Calculated properties

RuCoCrSi [F-43m] by r2SCAN meta-GGA -> ⟨q_Bader⟩(Cr) 0.87 e, ⟨q_Bader⟩(Co) -0.17 e, ⟨q_Bader⟩(Ru) -0.98 e, ⟨q_Bader⟩(Si) 0.28 e
Y2CoNi3 [R-3m] by r2SCAN meta-GGA -> ⟨q_Bader⟩(Y) 1.47 e, ⟨q_Bader⟩(Co) -0.62 e, ⟨q_Bader⟩(Ni) -0.78 e
CoLu4B13 [P4/mnc] by r2SCAN meta-GGA -> ⟨q_Bader⟩(Lu) 1.73 e, ⟨q_Bader⟩(Co) -0.10 e, ⟨q_Bader⟩(B) -0.52 e
Ti12Zr6O [R-3m] by r2SCAN meta-GGA -> ⟨q_Bader⟩(Zr) -0.09 e, ⟨q_Bader⟩(Ti) 0.17 e, ⟨q_Bader⟩(O) -1.50 e